First-principles data

Compound; Space group; System; Theory; Calculated band gap [eV]
Sr2TiSnO6; I4/m, tetragonal; -0.8% uniaxial strain along [100]; RPBE; 3.13
La2O2Te; I4/mmm; +2% biaxial strain in the (001) plane; HSE; 2.79